Computed values

- clean TiN(100), reaction Mo(CO)6 → Mo(CO)5* + CO* at a full inhibitor layer of hexanethiol (bound by HexSH → C6H13S* + ½ H2; 5.6 per nm²), 1.78 nm² cell: r2SCAN+rVV10 (remark: not checked against measurements; from a constrained structure, not a true saddle; its electronic state is in doubt) ΔE_TS (vs. separated reactants) 8.16 eV, reaction barrier from the adsorbed state 8.47 eV, shift of the transition-state energy by the inhibitor, inhibited less uninhibited surface, each at its best site 9.24 eV
- bare Ru(0001) slab, reaction Si(OH)(OtBu)3 → C12H27O4Si* + H* (by O-H scission; Si(OH)(OtBu)3 = tris(tert-butoxy)(hydroxy)silane) at a full inhibitor layer of butanethiol (bound by BuSH → C4H9S* + ½ H2; 5.7 per nm²), 1.57 nm² cell: optB88-vdW//r2SCAN+rVV10 (remark: not checked against measurements; a surface atom is drawn up, over an unknown barrier; from a constrained structure, not a true saddle) ΔE_TS (vs. separated reactants) 6.19 eV, reaction barrier from the adsorbed state 7.17 eV, shift of the transition-state energy by the inhibitor, inhibited less uninhibited surface, each at its best site 7.28 eV